ωB97X-D3(BJ) gives the gas-phase ligand exchange TaCp(CO)4 + AlH3 → TaH(CO)4 + AlH2Cp a r(Ta–H) for the bond formed in the first product of 1.87 Å, a Mayer bond order of the new Ta-H bond in the first product of 0.96, a Hirshfeld partial charge on the Ta atom of the first product of 0.35 e, a distance between the newly bonded Al and C atoms in the second product of 2.23 Å, an Al–C Mayer bond order in the second product (new bond) of 1.88 and a Hirshfeld partial charge q(Al) in the second product of 0.40 e. ωB97X-D3(BJ) predicts that the homogeneous gas reaction in which TaH₃(CH₃O)₂ and BH₃ swap ligands to yield TaH₄(CH₃O) and BH₂OCH₃ has a r(Ta–H) for the bond formed in the first product of 1.75 Å, a Mayer bond order of the new Ta-H bond in the first product of 0.97, a Hirshfeld partial charge on the Ta atom of the first product of 0.60 e, a distance between the newly bonded B and O atoms in the second product of 1.34 Å, a B–O Mayer bond order in the second product (new bond) of 1.38 and a Hirshfeld partial charge q(B) in the second product of 0.19 e. ωB97X-D3(BJ) predicts that the transition state of the gas-phase protolysis TaH2(CH3O)Cp2 + CH3OH → TaH(CH3O)2Cp2 + H2 (singlet path) has a Ta-H distance (breaking bond) of 1.95 Å, a Ta–H Mayer BO (bond being broken) of 0.55, a H-O distance (breaking bond) of 1.25 Å, a H–O Mayer BO (bond being broken) of 0.37, a Ta-O distance (forming bond) of 2.16 Å and a forming-bond Ta-O Mayer BO of 0.55. ωB97X-D3(BJ) gives the gas-phase ligand exchange Ta((CH3)3CN)(N(CH3)2)3 + BH3 → TaH((CH3)3CN)(N(CH3)2)2 + BH2N(CH3)2 a r(Ta–H) for the bond formed in the first product of 1.82 Å, a Mayer bond order of the new Ta-H bond in the first product of 0.98, a Hirshfeld partial charge on the Ta atom of the first product of 0.59 e, a distance between the newly bonded B and N atoms in the second product of 1.39 Å, a B–N Mayer bond order in the second product (new bond) of 1.45 and a Hirshfeld partial charge q(B) in the second product of 0.10 e.